DFT results

We ran r²SCAN+rVV10 on the etch step (*C)3Si• + CH3Cl(g) → (*C)3SiCl + CH3(g) (the dangling bond taking Cl from CH3Cl) on 4H-SiC(0001) surface with each topmost Si atom terminated by one H atom (0.98 nm² cell) (remark: on the hexagonally stacked one of this polytype's two terraces; charges from the smooth valence density) and found that its Bader charge on the reacting Si in the TS is 2.24 e, its Bader charge on the reacting C in the TS is 0.06 e and its Bader charge on the reacting Cl in the TS is -0.38 e.